At the HSEsol level, a neutral vacant tellurium site (site 2 of 5) in BiSb3SeTe5 (Cm) (30-site supercell) (remark: doubtful) shows a calculated gap between filled and empty levels of 0.296 eV.
According to PBE, a platinum atom occupying a cobalt lattice site (next to 6 Co, 1 Ge and 6 Si) in ordered CoGe0.25Si0.75 (R3) (on 1 of 16 sublattice sites) has a calculated gap between filled and empty levels of 0.000 eV.
According to PBE+D3(BJ), Bi5SbTe6 (P3m1) has a calculated gap between filled and empty levels of 0.017 eV.
At the PBE+D3(BJ) level, P substituting for Te (site 2 of 3) in Ga4Te3Se (P3m1) (1 in 12) (remark: doubtful: the moment doesn't fit the electron count, so bands are partly filled on this k-mesh) shows a calculated gap between filled and empty levels of 0.000 eV.